First-principles data

silicon (Fd-3m, cubic), ordered alloy with Ti substituting for 1 of 16 Si atoms, neutral Si<sub>15</sub>Ti supercell, space group F-43m by DFT (PBEsol) → average lattice parameter a referred to the host unit cell 5.482 angstrom
bare W(110), surface W atom (bonded to 10 W, and to N of the adsorbate; level with the adsorbate-free surface's top heavy atom; one of 2 alike) beside reacted NH2 (split into NH (on W) and H (on W)), coverage 0.88 per nm² by r2SCAN+rVV10 (remark: other products may be lower) → min. W-W bond distance 2.68 angstrom, maximum bond distance r<sub>max</sub>(W–W) 3.18 angstrom, d(W–N_ads) 2.07 angstrom
amorphous SiO<sub>2</sub> bearing 4.1 OH groups per square nanometer, F atom (bonded to Si of the surface) of reacted F2 (split into F (on Si) and FHO (with OH from the slab, with no bond to the surface)), surface concentration Γ = 0.69 nm⁻² by r2SCAN ΔSCF on r2SCAN+rVV10 geometries (remark: its lab check passed, but had no case like this; one small patch, and a learned potential made the glass; the surface is metastable, as it has a lower form; other products may be lower) → E<sub>B</sub>(F 1s) (adsorbate-free surface E<sub>vac</sub> = 0, calibrated to one experimental line) 692.44 eV
HfAl (Cmcm), 0.2 at.% excess Hf by r2SCAN + transition-state theory with r2SCAN vibrations (remark: this method missed its lab check on diffusion in compounds; a lower path may exist) → E<sub>a</sub> of the formula-unit net-transport diffusivity (not tracer) at 300 °C, ∥ b 5.43 eV, lg(D<sub>∥b</sub>/(cm²/s)) for net, non-tracer transport of complete formula units, T = 100 °C -72.5, lg(D<sub>∥b</sub>/(cm²/s)) for net, non-tracer transport of complete formula units, T = 300 °C -47.2, lg(D<sub>∥b</sub>/(cm²/s)) for net, non-tracer transport of complete formula units, T = 400 °C -40.1, b-axis D<sub>0</sub> of the net-transport diffusivity of complete formula units, not tracer 4 cm²/s, ΔV* of the net-transport diffusivity of whole formula units (not tracer), along b 0.37 atomic volumes
MgZn2-type Ru<sub>2</sub>Sc, geometry optimized at the r²SCAN level by PBEsol + Boltzmann transport with a constant mean free path (remark: the same calculation in r2SCAN missed its lab check; so anisotropic that a polycrystal's value can lie far from the mean) → single-band carrier concentration at 295 K from the absolute value of the mean R<sub>H</sub> 6.82 ×10²² cm⁻³, Hall mobility per nanometre of carrier mean free path (T = 295 K) 0.921 cm² V⁻¹ s⁻¹
Al3Sc (Pm-3m), free-standing 3.03 nm thick (110) film, 21 atomic layers, both faces Al-terminated, 300 K, current along [001] by RPBE on rescaled r2SCAN geometries (remark: not checked against measurements) → ballistic conductance per unit width at E − E<sub>F</sub> = -0.2 eV 20.9 G₀/nm, ballistic conductance per unit width at E − E<sub>F</sub> = -0.1 eV 21.8 G₀/nm, ballistic conductance per unit width at E − E<sub>F</sub> = +0.1 eV 18.1 G₀/nm, ballistic conductance per unit width at E − E<sub>F</sub> = +0.2 eV 18.0 G₀/nm
substitutional nitrogen impurity (N_O) in amorphous In-Ga-Zn-O of composition In:Ga:Zn = 1:1:2, charge 0, bonds r(Zn–N) = 1.88 Å and 1.91 Å, r(In–N) = 2.11 Å by DFT (r2SCAN) (remark: a learned potential made the glass) → Bader effective charge of that N -1.13 e
an isolated pair of neutral H and Ga atoms, lowest electronic state found, head-on collision, by centre-of-mass energy by scalar-relativistic CCSD(T) (remark: not checked against measurements) → classical turning point at 1000 eV 0.1628 angstrom, classical turning point at 3000 eV 0.0828 angstrom
WF<sub>6</sub> + Si<sub>2</sub>H<sub>6</sub> → W(SiH<sub>3</sub>)F<sub>5</sub> + SiH<sub>3</sub>F (silylation, gas phase) by transition-state theory with Eckart tunneling on ωB97M-V//ωB97X-D3(BJ) (remark: not checked against measurements) → log10 k<sub>HPL</sub> at 100 °C (k in cm³/molecule/s) -41.9, log10 k<sub>HPL</sub> at 200 °C (k in cm³/molecule/s) -36.1, log10 k<sub>HPL</sub> at 300 °C (k in cm³/molecule/s) -32.3, log10 k<sub>HPL</sub> at 400 °C (k in cm³/molecule/s) -29.6
amorphous InGaZnO<sub>4</sub> cooled from the melt at 3 K/ps, Ga atom (bonded to 5 O; 2.60 Å from the defect) at interstitial H (charge -1; as a hydroxyl; nearest metals Ga at 2.6 Å, Ga at 2.6 Å, Zn at 3.1 Å, Zn at 3.1 Å and Zn at 3.2 Å) by LAK on r2SCAN geometries (remark: such values missed their lab check; a learned potential made the glass; metals trap two of the electrons, and in HSE06 such forms are almost never as stable as charge +1; includes a lasting rearrangement of the glass) → quadrupole interaction constant C_Q of the ⁷¹Ga nucleus 28.7 MHz
OH adsorbed on Ir(111), with a quarter layer of O in fcc hollows (2×2), coverage 0.98 per nm², intact by r2SCAN+rVV10 (remark: not checked against measurements) → ΔE<sub>ads</sub> (negative means binding) -2.81 eV
4H-silicon carbide (P6<sub>3</sub>mc, hexagonal), defect pair of a vacant silicon site and chlorine substituting for carbon (VSi–ClC), 4H polytype, charge +2, spin 3/2, on the hexagonal site of Si and the quasi-cubic site of C, about Cs symmetry, nucleus: C with 3 Si at 1.84 to 1.85 Å, with the most spin, mean of 3 alike by r2SCAN on HSE06 geometries (remark: a state with opposed spins is lower; the ground state is unsure; in a test radical the isotropic part was over 25% off the all-electron value) → isotropic ¹³C hyperfine coupling constant 50.4 MHz, ¹³C anisotropic hyperfine parameter b (A∥ = a + 2b) 21.7 MHz
TS1 structure for attack of HCl on Ge(OH)F<sub>2</sub>-OGe(OH)<sub>3</sub> (a molecular model of GeO<sub>2</sub>) leading to Ge–O cleavage in water, 3 further explicit waters, etchant at 1 mol/L, its parts already together, associative path; at this point: Ge-Cl forms by ωB97M-V/SMD//B3LYP-D4 → Ge-O Wiberg bond order (bond to the leaving group) 0.80, IAO atomic charge at the Ge centre 1.87 e, charge of the departing O atom in the intrinsic atomic orbital basis -0.92 e, Wiberg bond order (WBO) of the forming germanium–chlorine bond 0.14
gas-phase reaction YCp3(NCMe) → YCp3 + MeCN, NCMe: acetonitrile by a collision-limit estimate on PBE0-D3(BJ) (remark: not checked against measurements) → upper limit of log10 k∞ (k∞ in s⁻¹) at 200 °C 10.6, upper limit of log10 k∞ (k∞ in s⁻¹) at 300 °C 11.8, upper limit of log10 k∞ (k∞ in s⁻¹) at 400 °C 12.6
bare Ru(0001), reaction [C2H5O]* + Hf(NEtMe)4 → NEtMe* + [C2H5O]Hf(NEtMe)3 (Hf(NEtMe)4 = tetrakis(ethylmethylamido)hafnium) at a full inhibitor layer of ethanol (bound by EtOH → C2H5O* + ½ H2; 5.7 per nm²), 1.57 nm² cell, gas at 10 Pa by transition-state theory on rev-vdW-DF2//r2SCAN+rVV10 (remark: not checked against measurements; an unconfirmed saddle; with estimated vibrations) → common logarithm of the forward reaction rate coefficient (per second, from the adsorbed state) at 250 °C -12.1
a-Al<sub>2</sub>O<sub>3</sub>/a-In<sub>3</sub>GaZn<sub>2</sub>O<sub>8</sub> stack, O atom (bonded to 3 Al at 1.74 to 1.91 Å; 2.8 Å from the defect's centre; 3.2 Å into the amorphous Al2O3 from the interface) at an O vacancy with added N (charge 0; spin moment 1 μB; 5.3 Å into the amorphous Al2O3 from the interface) in a stack by r2SCAN ΔSCF on HSE06 geometries (remark: atoms' shifts narrowly missed their lab check; one small model of the interface; the mean of any spin-split line) → ΔBE (O 1s, same atom, with defect minus without) -0.14 eV